First-principles data

Calculations on substitutional N on the As site adjacent to substitutional Be on the Ga site (N_As–Be_Ga) in cubic gallium arsenide (charge -1, atom: Ga with 1 N at 2.06 Å and 3 As at 2.51 to 2.53 Å, 2.1 Å from the defect) with r2SCAN meta-GGA yield a Ga Bader charge q (ground state) of 0.87 e and a change in Ga Bader charge relative to the perfect crystal of 0.20 e.

With r2SCAN meta-GGA, we obtain for Ga migration by the vacancy mechanism in MoP [P-6m2] (on P's site, paired with a vacancy of P) a Q_Bader(Ga), lowest-energy state of -0.12 e, a magnetic moment of Ga in the lowest-energy state of 0 Bohr magnetons, a relaxation volume in the lowest-energy state of -2.6 Å^3, a closest Ga-Mo contact in the lowest-energy structure of 2.53 Å and a closest Ga-P contact in the lowest-energy structure of 3.14 Å.